Simulation summary

## trigonal Zn₂Cd₄S₅Te in P3m1, no. 156, neutral Cd-on-Zn antisite (next to 4 S), pure-element reservoirs, 36-atom supercell
DFT-HSE06 results
remark: doubtful: it includes the strain energy of another functional's geometry
formation enthalpy: 0.12 eV

## orthorhombic CuPd₅ReTi in Immm, no. 71
DFT-r2SCAN results
remark: doubtful: it includes the strain energy of another functional's geometry
mixing enthalpy with respect to I4/mmm Ti₂Pd₅Cu and I4/mmm Re₂Pd₅Cu: 16.73 meV/atom

## tetragonal NiRh₈ in I4/mmm, no. 139
MACE-MPA-0 (machine-learned potential) results
B_0: 278 GPa

## orthorhombic InZnZr₂ in Pmmm, no. 47
DFT-PBEsol results
cell volume per atom: 19.4 Å^3/atom